When W5Mo7 [P2/m] is calculated with DFT-r2SCAN, the resistivity times mean free path along worst axis is 7.77 ×10⁻¹⁶ Ω m². When Sc6VO12 [R-3, No. 148] is calculated with DFT-r2SCAN, the resistivity times mean free path along worst axis is 55.6 ×10⁻¹⁶ Ω m² and the spin polarisation of current is -96 %. When La2NiZrS5 [Cmc21, No. 36] is calculated with DFT-r2SCAN, the resistivity times mean free path along worst axis is 896 ×10⁻¹⁶ Ω m². We ran DFT-r2SCAN on Mg3AgAu2 [P4/mmm, No. 123] and found that its resistivity times mean free path along worst axis is 10.7 ×10⁻¹⁶ Ω m².